Sn₃SSe₂(101̄0) [P3̄m1], 14.4 Å thick film by HSE06 (remark: doubtful: the step to a band edge, which was taken from another method's bands, may not hold here) -> calculated energy band gap 0.58 eV
rock-salt cesium chloride(110), 9.8 Å thick film by PBEsol -> conduction band minimum below the vacuum level 1.20 eV